Computed values

crystal; symmetry; system; functional; remark; result
orthorhombic ordered Cd0.4Zn0.6S0.4Se0.6; Imm2; -0.75% uniaxial strain along [010]; r2SCAN meta-GGA; -; ε_s 10
tetragonal Ga4CO4; I-4; +1.5% uniaxial strain along [110]; GFN1-xTB (tight binding); -; atomic volume 14 Å3/atom
rhombohedral Ca2CuZn; R3m; -; r²SCAN+D3(BJ); without LO-TO splitting; ω_max(Γ) 208 cm^-1
monoclinic ScHOSe; P2_1/m; -; r2SCAN meta-GGA; -; ΔE_f -2.0 eV atom⁻¹